DFT results

crystal	case	theory	remark	⁷¹Ga C_Q [MHz]
a-InGaZnO4	Ga atom (bonded to 4 O at 1.80 to 1.92 Å), defect-free quenched configuration #1	r2SCAN with semicore states	such values missed their lab check; a learned potential made the glass	14.0
a-Ga2O3	Ga atom (bonded to 5 O at 1.88 to 2.05 Å) (the lower in coupling of 2 such), defect-free quenched configuration #3	HSE06 on r2SCAN geometries	such values missed their lab check; a learned potential made the glass	-14.0